Calculated properties

* FeLiGe (#11), element: Fe: r2SCAN, contact part Fermi-contact part of the iron hyperfine field (HFF) 11.4 T